Calculated properties

[r2SCAN+rVV10] LiTlTiTe3 (P21/m): ⟨V_Bader⟩(Li) = 3.7 Å³, ⟨V_Bader⟩(Tl) = 31.0 Å³, ⟨V_Bader⟩(Ti) = 11.3 Å³, ⟨V_Bader⟩(Te) = 40.6 Å³
[DFT (r2SCAN)] NaTiO(AsO4) (P21/c): ⟨V_Bader⟩(Na) = 8.4 Å³, ⟨V_Bader⟩(Ti) = 6.9 Å³, ⟨V_Bader⟩(As) = 7.5 Å³, ⟨V_Bader⟩(O) = 14.7 Å³
[DFT (r2SCAN)] ordered YAlSn0.5Si0.5 (Amm2): ⟨V_Bader⟩(Y) = 16.7 Å³, ⟨V_Bader⟩(Al) = 16.5 Å³, ⟨V_Bader⟩(Sn) = 33.3 Å³, ⟨V_Bader⟩(Si) = 30.0 Å³
[DFT (r2SCAN)] alpha-strontium phosphate: ⟨V_Bader⟩(Sr) = 15.9 Å³, ⟨V_Bader⟩(P) = 2.7 Å³, ⟨V_Bader⟩(O) = 14.1 Å³